Simulation summary

[hybrid DFT (HSE06)] zircon-type hafnium silicate, point defect Y_Hf, charge 0, spin 1/2, about C1 symmetry, nucleus: O with 1 Si at 1.64 Å and 2 Hf at 2.14 to 2.26 Å, 2.66 Å from the atom with the most spin (remark: the defect's images may have set the spin's place): net p spin on the atom (in its PAW sphere) = 0.012 electrons
[DD-RSH-CAM] zinc-blende indium phosphide (F-43m, cubic), point defect Ce_In (remark: not checked against measurements): only stable charge = 0.00 e
[RPBE//rev-vdW-DF2] reaction Al(iPr-amd)Cl* → Al(iPr-amd)* + Cl* on Al/Cu-terminated θ-CuAl2(101), iPr-amd: N,N'-diisopropylacetamidinate (remark: the top lies below the separated reactants or products): activation barrier from the adsorbed reactant = -0.22 eV
[PBEsol ΔSCF on r2SCAN+rVV10 geometries] pristine Mo(110), O atom (bonded to W, and to 3 Mo of the surface) of intact adsorbed WOCl4, coverage 0.89 per nm² (remark: not checked against measurements; partly dissociated, with a bond stretched by over 18%; at best metastable, as a reacted form is lower): core-level O 1s binding-energy shift (relative to O bonded to W in gaseous WOCl4, after adding the adsorbate-free surface's work function) = -3.02 eV
[PBEsol on HSE06 geometries] BN (F-43m), C on B's site next to Mg on B's site, charge +1, spin 1/2, about Cs symmetry, nucleus: B with 4 N at 1.52 to 1.57 Å, 1.52 Å from the atom with the most spin: isotropic ¹¹B hyperfine coupling a = -8.03 MHz, axial ¹¹B hyperfine coupling b (A∥ = a + 2b) = 0.70 MHz, quadrupole coupling eQVzz/h of ¹¹B = 0.25 MHz, net spin on the atom (in its Voronoi cell) = 0.001 electrons
[HISS] an O vacancy near the interface of GeO2 on Ge(001), 4.1 Å into the amorphous GeO2 from interface 1, at a site bonded to 2 Ge (remark: one site in one model; shallow levels aren't counted): stable charge across the gap of Ge = 0.00 e
[HSE06 on r2SCAN geometries] cubic BN (F-43m) with Si at 6.25% of the B positions and a dopant density of 5.3 × 10²¹ /cm³, periodic array of neutral dopants, at the undoped r2SCAN lattice, no spin-orbit coupling (remark: not checked against measurements): band velocity relative to the undoped band's (corrected for the array's band folding, at the Fermi surface) = 1.06, spectral weight kept by the unfolded band (at the Fermi surface) = 95 %, share of the band on Si (at the Fermi surface) = 13 %, share of the band on the replaced atom before doping (at the Fermi surface) = 4.0 %
[r2SCAN with HSE06 band edges] ordered PbZr0.5Ti0.5O3 (R3m, rhombohedral), point defect Nb_Pb, on the 3a site with 9 O neighbours at a mean 2.77 Å (remark: a lower state may be missing; less sure for a partly filled d or f shell; the host's gap is unsure): transition level above valence band (+3/+2) = 2.50 eV, transition level below conduction band (+3/+2) = 1.38 eV, transition level above valence band (+2/+1) = 2.97 eV, transition level below conduction band (+2/+1) = 0.91 eV
[BEEF-vdW on rev-vdW-DF2 geometries] bare TiN(100), ordered monolayer of the carboxylic acid C7H5F9O2 (R-COOH → RCOO* + ½ H2, R = 1H,1H,2H,2H-perfluorohexyl), 3.74 molecules per nm², 2 per cell (remark: this kind of calculation missed its lab check; such changes were mostly too negative): change in work function on coating = 2.32 eV
[hybrid DFT (HSE06)] HfZrO4 (Pc), Si on Hf's site next to interstitial O, polar orthorhombic phase, Hf and Zr in alternate (001) planes, charge -1, spin 1/2, about C1 symmetry, nucleus: O with 1 Si at 1.75 Å, 1 O at 1.98 Å and 2 Zr at 2.14 to 2.29 Å, part of the defect and with the most spin (remark: this charge is never the stable one): principal ¹⁷O hyperfine value (smallest in size) = 6.71 MHz, principal ¹⁷O hyperfine value (middle in size) = 8.54 MHz, principal ¹⁷O hyperfine value (largest in size) = -238 MHz, core-polarization part of the isotropic ¹⁷O hyperfine coupling = 70.5 MHz
[DD-RSH-CAM] rhombohedral lanthanum aluminate (R-3c, rhombohedral), point defect Rh_La (remark: less sure for a partly filled d or f shell; r2SCAN misplaces the host's 4f levels; the host's gap may be too wide): transition level above valence band (+3/+2) = 1.06 eV, transition level below conduction band (+3/+2) = 5.36 eV, transition level above valence band (+2/0) = 1.38 eV, transition level below conduction band (+2/0) = 5.04 eV, transition level above valence band (0/-1) = 3.16 eV, transition level below conduction band (0/-1) = 3.26 eV
[DFT (r2SCAN)] NiAl (Pm-3m), Cd on Al's site: Bader charge of Cd = -0.03 e, magnetic moment of Cd = 0 μB, shortest Cd-Ni distance = 2.59 Å, shortest Cd-Al distance = 2.87 Å
[transition-state theory on RPBE with r2SCAN+rVV10's prefactor] single In adatom at a close-packed step of Au(100) (remark: the same calculation in r2SCAN+rVV10 missed its lab check on barriers): rate per path of descending the step by a hop (25 °C) = 5.1e+06 s⁻¹, rate per path of descending the step by a hop (100 °C) = 7.1e+07 s⁻¹, rate per path of descending the step by a hop (250 °C) = 1.4e+09 s⁻¹, rate per path of descending the step by a hop (400 °C) = 7.6e+09 s⁻¹
[DFT (r2SCAN)] initially adsorbate-free W(110) slab with O added at an areal density of 10.6 nm⁻², recoil ejection of O from the surface, kick along the outward normal to the O atom, which has 3 O-W bonds to the surface and is outermost, 0.85 nm² cell at 0 K: mean length of its O-W bonds to the surface (before the kick) = 2.06 Å, Bader charge of the kicked O (before the kick) = -1.01 e, mean Bader charge of the W bonded to it (before the kick) = 0.72 e
[r2SCAN+rVV10] one W atom adsorbed on two Cu monolayers grown pseudomorphically on Rh(111) (remark: not checked against measurements; the adatom is metastable, as it's lower once it enters or rearranges the surface; it's partly embedded in the top layer; the program warned about an electronic state; functionals disagree on its spin; the slab's magnetism may be an artefact; the added element's arrangement is assumed): hopping diffusion barrier in the easiest direction = 0.193 eV, barrier for exchange with a surface atom = 0.245 eV
[r2SCAN on HSE06 geometries] diamond cubic silicon, In_Si-C_Si associate, charge 0, spin 1/2, about Cs symmetry, nucleus: Si with 3 Si at 2.33 to 2.35 Å and 1 In at 2.56 Å, 4.05 Å from the atom with the most spin (remark: the cell is far too small for this state): net spin on the atom (in its Voronoi cell) = 0.008 electrons
[optB88-vdW on rev-vdW-DF2 geometries] clean Ta-terminated θ-TaN(0001), ordered monolayer of the phosphonic acid C18H39O3P (R-PO(OH)2 → RPO3H* + ½ H2, R = octadecyl) (remark: this kind of calculation missed its lab check; at one density or more, a head's P has sunk onto the metal, so it's no plain phosphonate; at one density or more, a packing that reacted further is lower, so the layer may not last; at one density or more, a proton has passed between the heads, so the equation gives their average form): packing density with the lowest energy per molecule (out of 3.36, 3.84 and 4.48) = 3.84 molecules/nm²
[r2SCAN + T-matrix and Boltzmann transport] diamond-cubic Ge (Fd-3m), Ta on Ge's site, charge +1, Ta relaxed off the site, like an interstitial beside a vacancy, no free-carrier scattering, 1e20 defects/cm³ (remark: this method missed its lab check on dopants that give free carriers): reduction of the lattice thermal conductivity at 300 K = 55 %, added thermal resistivity at 300 K = 20 m K/kW
[rev-vdW-DF2] diffusion of the pair of substitutional S and a vacancy on Ni sites along the coincidence interface of NiAl(110) with two sheets of graphene, matched at 9:20 surface cells, rotated by 30°, graphene strained by 0.8% and -1.2% (remark: the same calculation in r2SCAN missed its lab check; an idealized interface; a path might leave an antisite behind): migration barrier (along [1-10]) = 1.74 eV, migration barrier in the easiest direction minus the bulk's = -0.79 eV, migration barrier in the easiest direction minus the bulk's, plus the segregation energy = -3.32 eV
[HSE06 (relaxed in HSE06)] F on O's site in amorphous In-Ga-Zn oxide (In:Ga:Zn = 2:1:1), at an O site originally bonded to Ga at 1.86 Å, Ga at 1.88 Å, Zn at 2.10 Å, In at 2.14 Å (remark: a learned potential made the glass; not checked against measurements; one site in one model; includes a lasting rearrangement of the glass): Fermi level, counted upwards from the conduction band minimum, at which the ion takes two electrons and parts into a neutral O vacancy and a distant ion (charge +1) = 0.66 eV
[PBE0-D3(BJ)/SMD//B3LYP-D4] Si-O bond cleavage in Si(OH)3-OH by H3PO4 in aqueous solution, 4 further explicit waters, etchant at 1 mol/L, an alternative to the lowest path found, associative path (remark: this method missed its lab check): Gibbs energy barrier at 25 °C (largest rise from the reactants or any minimum reached first) = 67.5 kJ/mol
[HSE06 on r2SCAN geometries] amorphous In2O3, O atom (bonded to 3 In at 2.03 to 2.06 Å), defect-free, quenched sample 6 (remark: such values missed their lab check; a learned potential made the glass): quadrupole coupling C_Q of ¹⁷O = 4.92 MHz
[binary-encounter-Bethe (BEB) theory on G0W0 levels//ωB97X-D3(BJ)] gaseous HfF4(NCMe), name: (acetonitrile)tetrafluorohafnium (remark: not checked against measurements): total electron-impact ionization cross section at 15 eV = 0.255 Å², total electron-impact ionization cross section at 20 eV = 2.77 Å², total electron-impact ionization cross section at 30 eV = 7.27 Å², total electron-impact ionization cross section at 50 eV = 11.9 Å², total electron-impact ionization cross section at 70 eV = 13.7 Å², total electron-impact ionization cross section at 100 eV = 14.4 Å²
[DFT (LDA)] tetragonal Hf0.5Zr0.5O2 (P42/nmc) with cation sites 6.25% occupied by La and O sites 1.56% vacant for compensation and 1.56% vacant uncompensated, stress-free, one quasi-random Hf15Zr15La2O62 cell (remark: the same calculation in r2SCAN+rVV10 missed its lab check; the tetragonal cell is distorted, and is tetragonal only on average): energy relative to the polar Pca21 phase = 0.7 meV per formula unit